SiHMe3 adsorbed on bare bixbyite Y2O3(111) (undissociated, 0.52 molecules/nm²) was studied in r²SCAN+rVV10 (remark: at best metastable, as a reacted form is lower in r2SCAN+rVV10), where its shortest adsorbate–surface H–Y distance equals 2.56 angstrom, its maximum adsorption-induced Si–H bond length change equals 0.021 angstrom and its maximum adsorption-induced Si–C bond length change equals -0.013 angstrom.